First-principles data

low-density a-InGaZnO4 (ρ = 5.24 g/cm³), O atom (bonded to 2 In and 2 Ga at 1.84 to 2.44 Å), sample 8, generated by quenching, no defect introduced | HSE06 on r2SCAN geometries (remark: such values missed their lab check; a learned potential made the glass) | quadrupole coupling C_Q of ¹⁷O 3.84 MHz
Ru (space group P63/mmc), free-standing 1.71 nm thick (0001) film, 8 atomic layers, with 7.9 N atoms/nm² adsorbed in an ordered layer on the top face, 300 K, current along [11-20], by projection on atomic spheres | r2SCAN | share of the ballistic conductance (layer 6 from the top) 11.9 % | share of the ballistic conductance (layer 7 from the top) 11.4 % | share of the ballistic conductance (layer 8 from the top) 16.5 %
baddeleyite-type HfO2, nitrogen-for-oxygen substitution, oxygen site having 3 hafnium neighbours, mean distance 2.08 Å, excess of spin-up over spin-down worth 0 μB at charge +1 and 1 μB at charge 0 | HSE06 (remark: one charge is never the lowest (negative U)) | transition level above valence band (+1/0) 1.77 eV | transition level below conduction band (+1/0) 3.95 eV
selenium-doped P6₃mc ZnO with 1.39% substitution on the oxygen sublattice (5.9×10²⁰ dopant atoms/cm³), periodic dopants in the neutral charge state, lattice vectors of the r2SCAN-relaxed undoped host, spin-orbit effects omitted | LAK on r2SCAN geometries (remark: the same calculation in HSE06 missed its lab check; other states lie between the host-like edges) | calculated change in the band gap on doping (between the host-like band edges) 0.017 eV
zinc-blende AlAs (space group F-43m), niobium-for-aluminum substitution | r2SCAN (remark: the spin is unsure) | unpaired electrons (charge +2) 0.0 | unpaired electrons (charge +1) 1 | unpaired electrons (charge 0) 2 | local moment on the Nb atom (charge +1, in its PAW sphere) 0.76 μB | local moment on the Nb atom (charge 0, in its PAW sphere) 1.38 μB
gaseous CF3CH=CHF⁻, doublet, anion of: (E)-1,3,3,3-tetrafluoropropene | ωB97X-D3(BJ) (remark: the ion is at best metastable) | least positive Hirshfeld charge on one F atom -0.20 e | most positive Hirshfeld charge on one F atom -0.13 e | least positive Hirshfeld charge on one CH group -0.30 e | most positive Hirshfeld charge on one CH group -0.17 e | Hirshfeld charge on the C atom that bears no H 0.14 e | lowest Hirshfeld spin population on one F atom 0.01
SF6 adsorbed on silicon (100)-(2×1) with one OH and one H on every dimer, the OH groups lined up on the same side of the row, coverage 0.85 per nm², reacted: split into SF4 (unbound) and 2 × F (on Si), 2 S-F bonds opened | ωB97M-V//r2SCAN+rVV10 (remark: not checked against measurements; other products may be lower) | reactive adsorption energy from the gas (negative if exothermic) -4.16 eV
α-Al2O3 (space group R-3c), Hf on Al's site, net spin 0 μB at charge -1 and 1 μB at charge -2 | DD-r2SCAN (remark: such barriers missed their lab check, and real ones can be far lower) | classical capture barrier from the configuration-coordinate curves (electron capture at charge -1) 0.01 eV | Marcus capture barrier (electron capture at charge -1) 0.02 eV
V_O in a-In-Ga-Zn-O (In:Ga:Zn = 4:1:1), realization no. 4 of the 174-atom cell | HSE06 (relaxed in HSE06) + transition-state theory with r2SCAN prefactors (remark: a learned potential made the glass; not checked against measurements; corrected for the glass's own relaxation) | activation energy of the defect's diffusivity (charge +2, 100 to 400 °C) 1.57 eV | log10 of the diffusivity's Arrhenius prefactor in cm²/s (charge +2, 100 to 400 °C) -0.2
hydrogenated amorphous silicon nitride (a-SiN:H, 20 at.% H, Si44N62H26 supercell), reaction Si-N + HF → Si-F + H-N of one molecule with one Si-N bond, one 1.78 Å bond, chosen for its low-lying saddle point, between the attacked Si (bonded to 4 N) and the leaving N (bonded to 1 H and 2 Si, at 112° and 133° to the bond) | r2SCAN on r2SCAN+rVV10 geometries (remark: not checked against measurements; the glass is a bond-switching model) | energy of the molecule beside the bond before it reacts (relative to the free gas and the empty glass) -0.44 eV
amorphous gallium-zinc oxide (5:1 Ga:Zn), O atom (neighbours Ga at 1.83 Å (which has 4 O), Ga at 1.97 Å (5 O), Zn at 2.00 Å (3 O); 3.5 Å from the defect) at an O vacancy holding one H (charge 0; as H on metal; the missing O was bonded to 3 Ga; nearest metals Ga at 1.8 Å, Ga at 1.9 Å, Ga at 2.8 Å, Ga at 2.9 Å and Zn at 3.4 Å) | LAK on r2SCAN geometries (remark: a learned potential made the glass; the structure isn't a minimum in HSE06; this form is never the stable one in HSE06) | net s spin on the atom (in its PAW sphere) 0.003 electrons | net p spin on the atom (in its PAW sphere) 0.030 electrons
pair of neutral Mg and Sn atoms in vacuum, lowest state identified, atoms colliding head-on, vs. initial relative kinetic energy | scalar-relativistic MP2 (remark: not checked against measurements) | distance of closest approach (at 1 eV) 2.120 Å | distance of closest approach (at 3 eV) 1.928 Å | distance of closest approach (at 10 eV) 1.621 Å | distance of closest approach (at 30 eV) 1.308 Å | distance of closest approach (at 100 eV) 1.010 Å | distance of closest approach (at 1000 eV) 0.523 Å
PbZrO3 (space group Pbam), Y on Pb's site, on the 4h site with 8 O neighbours at a mean 2.73 Å, in the growth that favours it most, with chemical potentials relative to the elements of -6.21 eV for Y and 0 eV for Pb | r2SCAN with HSE06 band edges (remark: not checked against measurements) | formation energy with Fermi level at valence band top (charge +1) -1.47 eV | formation energy with Fermi level at valence band top (charge -1) 5.64 eV | formation energy with Fermi level in mid gap 0.45 eV
an isolated pair of neutral Mo and Ag atoms, lowest electronic state found, head-on collision, by centre-of-mass energy | scalar-relativistic PBE0 (remark: not checked against measurements) | distance of closest approach (at 1000 eV) 0.692 Å | distance of closest approach (at 3000 eV) 0.4911 Å
Sc segregated at the Σ5 (310)[001] symmetric tilt grain boundary in fcc Cu, Cu substitutional site, 2.1 Å off the boundary plane, 1 solute/0.81 nm² | r2SCAN (remark: this method missed its lab check) | segregation energy from a substitutional site in bulk Cu (negative if bound) -0.31 eV
As-doped 4H-SiC (P6₃mc, 1.3×10²¹ cm⁻³, 2.78% of C sites substituted), ordered array of neutral impurities on hexagonal (h) sites, 4 nearest-neighbor Si, pure host's r2SCAN lattice, local symmetry 3m, spin-orbit coupling neglected | LAK on r2SCAN geometries (remark: not checked against measurements; another form is close in energy, and other methods may prefer it) | Fermi level above the conduction band edge (undoped host with as many electrons in rigid bands) 0.370 eV | density of states at the Fermi level (undoped host with as many electrons in rigid bands) 7.9e+21 per eV per cm³
SiI2N(C(CH3)(NCH3))(CH3)* on CoSi2(111) (Si-terminated) | RPBE//rev-vdW-DF2 (remark: the same calculation in rev-vdW-DF2 missed its lab check) | formation energy (against CH4(g), NH3(g), SiH4(g), HI(g) and H2(g)) 3.44 eV
interstitial H in a stack of monoclinic HfO2(010) between W(110) electrodes with 5.6 more O per nm², 3.3 Å inside the electrode from interface 1, 9.4×10¹³ per cm² | PBEsol (remark: one site in one model; not checked against measurements) | formation energy at the electrode's Fermi level (against H2 molecules) 0.58 eV
the gas-phase dissociative ionization e⁻ + MoCl(OH) → Mo(OH) + Cl⁺ + 2 e⁻ | CCSD(T)//ωB97X-D3(BJ) (remark: not checked against measurements) | thermochemical threshold energy at 0 K 17.13 eV
reaction Cu(P(CH3)3)(Cp)* → Cu(Cp)* + P(CH3)3* on Al-terminated θ-CuAl2(001) | RPBE//rev-vdW-DF2 | activation barrier from the adsorbed reactant 0.41 eV | energy of the transition state relative to the gas-phase reactant -0.05 eV
rhombohedral LaAlO3, F(i) migration, path: the lowest for long-range travel, charge -1 | PBEsol (remark: rough, as the host's stress is far from linear; a rival form or path lies close; depends on the cell's size; not checked against measurements) | lowest principal value of the saddle's elastic dipole less the ground state's orientation average (positive if it expands the crystal) -17.1 eV | middle principal value of the saddle's elastic dipole less the ground state's orientation average (positive if it expands the crystal) 8.4 eV | highest principal value of the saddle's elastic dipole less the ground state's orientation average (positive if it expands the crystal) 26.6 eV
gaseous SnBr3I, name: tribromoiodotin | binary-encounter-Bethe (BEB) theory on Hartree-Fock orbitals with an ωB97M-V threshold (remark: not checked against measurements) | electron-impact ionization rate coefficient (Maxwellian electrons, kT = 2 eV) 6.2e-16 m³/s | electron-impact ionization rate coefficient (Maxwellian electrons, kT = 3 eV) 5.2e-15 m³/s | electron-impact ionization rate coefficient (Maxwellian electrons, kT = 5 eV) 3.3e-14 m³/s | electron-impact ionization rate coefficient (Maxwellian electrons, kT = 10 eV) 1.6e-13 m³/s
(101) surface of α-cristobalite SiO2 with a single-silanol density of 4.9 nm⁻², C atom (bonded to H and 2 C; one of 3 alike) of intact adsorbed MgCp2, adsorbed at an areal density of 0.61/nm² | r2SCAN on r2SCAN+rVV10 geometries (remark: partly dissociated, with a bond stretched by over 18%) | Bader charge of C (ground state) -0.05 e | Bader charge of C (with the core hole, counting its charge) -1.22 e | adsorbate's gain of Bader electrons with the core hole (which overstates the charge transfer) 0.08 | range of the initial-state C 1s shifts over the like atoms (highest less lowest) 0.15 eV
bare Mo(110), reaction [C8H17S]* + Mo(CO)6 → [C8H17S]Mo(CO)5* + CO at a full inhibitor layer of 1-octanethiol (bound by OctSH → C8H17S* + ½ H2; 5.9 per nm²), less one molecule per cell,, 1.54 nm² cell, gas at 10 Pa | transition-state theory on r2SCAN+rVV10 (remark: not checked against measurements; a structure isn't fully relaxed; from a constrained structure, not a true saddle; the final products' energy is unknown; the reference layer relaxed to a lower form; with estimated vibrations) | log10 of the net rate per site in s⁻¹, ignoring competing reactions (150 °C) -33.1 | log10 of the net rate per site in s⁻¹, ignoring competing reactions (250 °C) -27.5 | log10 of the net rate per site in s⁻¹, ignoring competing reactions (350 °C) -23.6